PBEsol predicts that the Hf$_6$CuTe$_2$(10$\bar{1}$0) surface (P$\bar{6}$2m, no. 189) (19.5 Å film) has a work function of 3.79 eV.
mBEEF predicts that a (001)-oriented film of ZrTaSi (about 7 Å thick (on the ordered crystal's own axes), with Hf for the outermost Zr) has a work function of 3.43 eV.
PBEsol predicts that the (10$\bar{1}$0) surface plane of tantalum hemicarbide (Ta$_2$C) (P$\bar{3}$1m, no. 162) (12.4 Å film) has a work function of 3.59 eV.
GAM predicts that the Y$_6$AsSe$_5$(010) surface (C2/m, no. 12) (18.1 Å film) has a work function of 2.87 eV.
HSE06 predicts that the Ru$_5$RhPt$_2$(11$\bar{2}$0) surface (P3m1, no. 156) (6.8 Å film) has a work function of 4.63 eV.
HISS+SOC predicts that the In$_6$Ga$_2$Bi(110) surface (C2/m, no. 12) (8.5 Å film) has a work function of 3.83 eV.
HSE06 predicts that the AuBi$_2$Sb(10$\bar{1}$0) surface (R$\bar{3}$m, no. 166) (11.2 Å film) has a work function of 4.38 eV.
PBEsol gives a (001) film of Fe4Co3 (about 10 Å thick ({100} on the underlying cubic axes)) a work function of 4.09 eV.